Calculated properties

ωB97M-V/SMD//B3LYP-D4 gives the second transition state in the aqueous cleavage of the Si-O bond of SiF3-OSn(OH)3 (a cluster model of a silicate of Sn) by HF with H3O⁺ (3 further explicit waters, etchant at 1 mol/L, its parts already together, associative path; at this point: H transfer) a WBI of the Si–O bond to the leaving group of 0.66, an IAO net charge q(Si) of the central atom of 2.05 e and a partial charge on the leaving oxygen from intrinsic atomic orbital analysis of -0.92 e.
r²SCAN+rVV10 gives a C atom (bonded to 3 H and C) of intact adsorbed HNEtMe on bare Cu(111) slab (θ = 1.14 nm⁻²) a min. C-H bond distance of 1.09 Å, a distance from C to its farthest bonded H neighbor of 1.10 Å, a C-C bond distance of 1.51 Å and a z coordinate relative to the highest non-hydrogen atom of the slab without adsorbate of 3.2 Å.
DFT-r2SCAN gives NiAl3 (space group Pnma) (cementite-type structure, axes c < a < b, in tension along [010], other stresses relaxed) a lateral strain ε_lat normal to the plane containing the load axis and [100] at 1% longitudinal tensile strain of -0.2 %, a lateral strain ε_lat normal to the plane containing the load axis and [100] at 2.5% longitudinal tensile strain of -0.4 %, a lateral strain ε_lat normal to the plane containing the load axis and [100] at 5% longitudinal tensile strain of -0.5 %, a lateral strain ε_lat normal to the plane containing the load axis and [100] at 7.5% longitudinal tensile strain of -0.2 % and a lateral strain ε_lat normal to the plane containing the load axis and [100] at 10% longitudinal tensile strain of 0.3 %.
DFT-HSE06 predicts that cobalt substituting for aluminum (Co_Al) in wurtzite AlN (space group P6_3mc) (charge +1, spin 5/2, about C3v symmetry, nucleus: Al with 4 N at 1.89 Å, 4.99 Å from the atom with the most spin) has a quadrupole coupling constant CQ(²⁷Al) of 0.83 MHz, an EFG asymmetry parameter η of 0.00 and a ∫(ρ↑ − ρ↓) dV over the atom's Voronoi cell of 0.000 electrons.
DFT-r2SCAN gives a complex of fluorine substituting for oxygen and yttrium substituting for hafnium (F_O–Y_Hf) in tetragonal HfSiO4 (space group I4_1/amd) (charge 0, Cs symmetry, atom: the defect's F, with 1 Si, 1 Y and 1 Hf as neighbours) an Einstein frequency along the stiffest axis (all other atoms fixed) of 651 cm-1, an Einstein-oscillator wavenumber ν̃_E for one atom vibrating along its second-stiffest axis in an otherwise rigid lattice of 296 cm-1 and an Einstein wavenumber along the softest principal axis (all other atoms fixed) of 212 cm-1.
PBEsol on HSE06 geometries gives a complex of calcium substituting for zirconium and fluorine substituting for oxygen (Ca_Zr–F_O) in baddeleyite (ZrO2) (charge 0, spin 1/2, on the O site with 3 Zr at a mean 2.09 Å, about C1 symmetry, nucleus: Zr with 7 O at 2.05 to 2.30 Å, 4.03 Å from the atom with the most spin) (remark: this charge is never the stable one; the isotropic part lacks core polarization) a Zr-91 spin-dipolar hyperfine constant A_dip (A∥ = A_iso + 2A_dip) of -4.77 MHz.
DFT (LDA) predicts that rock salt ZnO with Na on 4.17% of the cation sites and In on 4.17% of the cation sites (stress-free, one quasi-random Zn44Na2In2O48 cell) (remark: not checked against measurements) has a unit-cell edge length a of 4.239 Å.
RPBE//r²SCAN+rVV10 gives the reaction NiH* + Cl* + H2(g) → NiH2* + HCl(g) at the added Ni atom (originally bonded to 4 Cl) on (10-14) NiCl2 with one additional NiCl2 unit (1.44 nm² supercell) (remark: not checked against measurements; a state may be metastable; another spin state is close in energy) a reaction energy of the ligand's uptake of 1.45 eV.
r²SCAN+rVV10 on rescaled r²SCAN geometries predicts that B bound to the Si vacancy in cubic CoSi (cobalt silicide) (space group P2_13) (remark: not checked against measurements) has a log10 of the vacancy concentration per host atom required to trap 50% of the B at 100 °C of -58.3, a log10 of the vacancy concentration per host atom required to trap 50% of the B at 400 °C of -32.9 and a log10 of the vacancy concentration per host atom required to trap 50% of the B at 800 °C of -21.2.
DFT-PBEsol gives the band of the rock of NH2 bonded to Hf and Si (one mode per cell) at the reacting site after the step N-H* + Hf(NEtMe)4 → N-Hf(NEtMe)3* + HNEtMe on α-cristobalite SiO2(101) with 4.9 NH2 per nm² (1.6 nm² cell) (remark: such values missed their lab check in r2SCAN+rVV10; one of several forms of this termination; the product may have lower forms; less sure, as it couples to atoms that were held) an ω_harm of 491 cm-1.
HISS + one-dimensional multiphonon theory with HSE06 coupling gives vanadium (V, which isn't a vacancy) on Y's site in cubic Y2O3 (space group Ia-3) (on the Y site with 6 O neighbours at a mean 2.28 Å, net spin 0 μB at charge +2 and 1 μB at charge +1) (remark: the host also self-traps holes; such values missed their lab check badly, and real capture can be far faster) a σp(T = 300 K) for direct multiphonon capture of a hole at a defect of charge +1 of 2.1e-20 cm².
r²SCAN+rVV10 on rescaled r²SCAN geometries predicts that interstitial B in Ti2CN (space group I41/amd) (under 1 bar each of B2H6 and H2, if no compound forms) (remark: not checked against measurements) has a base-10 logarithm of the solid solubility of boron at 100 °C in atoms per matrix atom of -44.0, a base-10 logarithm of the solid solubility of boron at 400 °C in atoms per matrix atom of -22.1 and a base-10 logarithm of the solid solubility of boron at 800 °C in atoms per matrix atom of -11.8.
r²SCAN+rVV10 gives the reaction Zn-O + NH3 → Zn-NH2 + H-O of one molecule with one Zn-O bond in Zn2SiO4 in non-crystalline form (initial state, molecule next to a typical 1.94 Å bond, attacked Zn [4 O], leaving O [1 Si, 2 Zn, 106° and 113° to the bond]) (remark: a learned potential made the glass; other bonds change too) a net atomic charge on the attacked Zn (Bader) of 1.33 e, a partial charge (Bader) on the leaving O of -1.47 e, a Bader effective charge of the N atom originating from the molecule of -1.30 e and a Bader charge q(H) of the transferred atom of 0.43 e.
HSE06 on r²SCAN geometries gives the F primary knock-on atom (PKA) in AlF3 (aluminum fluoride) (α-AlF3, 2 Al neighbours, 176-atom supercell at 0 K, PKA direction [0.86 0.14 -1 0.32], 29° from the closest bond direction, impact parameter 0.9 Å with the Al atom 1.6 Å ahead, single trajectory at E_PKA = 29.7 eV) (remark: not checked against measurements) an E_stored (relaxed defect configuration) of 5.52 eV.
DFT-r2SCAN gives an O atom (bonded to 2 In and 2 Ga; 3.51 Å from the defect) at interstitial H (charge +1; as a hydroxyl; nearest metals Ga at 2.5 Å, Ga at 2.6 Å, Ga at 2.6 Å, Zn at 2.7 Å and In at 2.8 Å) in amorphous indium gallium zinc oxide with an atomic ratio of In:Ga:Zn = 2:3:1 (remark: not checked against measurements; a learned potential made the glass; without the cell's charged background, about 0.2 eV higher per unit of positive charge; with the core hole its sign may differ) an initial-state O 1s core-level shift (CLS) from the mean O binding energy in the defect-free film of 0.06 eV and an initial-state O 1s core-level shift (CLS) from the same atom's binding energy in the pristine structure of 0.12 eV.
PBEsol on HSE06 geometries predicts that a complex of barium substituting for hafnium and tantalum substituting for hafnium (Ba_Hf–Ta_Hf) in monoclinic HfO2 (space group P2_1/c) (charge -2, spin 1/2, about C1 symmetry, nucleus: Ba with 7 O at 2.36 to 2.59 Å, part of the defect, 3.35 Å from the atom with the most spin) (remark: the isotropic part lacks core polarization) has an isotropic ¹³⁷Ba hyperfine coupling a of -2.82 MHz and an anisotropic ¹³⁷Ba hyperfine parameter b (A∥ = a + 2b) of 0.61 MHz.